According to PBE+D3(BJ), an ultrathin sheet of In2MgSe4 (R-3m, no. 166) (2-layer) has a CBM depth below vacuum of 4.7 eV.

At the PBE+D3(BJ) level, a neutral vacant S site (Va_{S}) (next to 3 V) in VCrS4 (P-6m2, no. 187) (24-atom simulation cell) shows an average nearest-neighbor outward relaxation at the defect site of 0.169 Å and a maximum host-atom displacement of 0.426 Å.